Task: estimate the HSE06 on r2SCAN geometries result for an O atom (bonded to 1 Ga and 3 Zn; 3.29 Å from the defect) at interstitial H (charge -1; as H on metal; nearest metals Zn at 1.7 Å, In at 1.9 Å, Zn at 2.7 Å, In at 2.9 Å and Ga at 3.3 Å) in amorphous form of InGaZnO4 (remark: such values missed their lab check; a learned potential made the glass; usually not the lowest form at this charge; includes a lasting rearrangement of the glass).
Answer: ¹⁷O quadrupole coupling constant (C_Q) -3.61 MHz